## W3Mo intermetallic (Cmmm), (010) slab, 8.9 Å thin film
DFT (LDA) results
DOS within ~0.2 eV of EF: 0.721 states/eV per atom

## zinc tin phosphide (ZnSnP2) (P-4m2)
DFT-PBE results
length of lattice vector a: 4.043 Å
unit-cell edge length c: 5.679 Å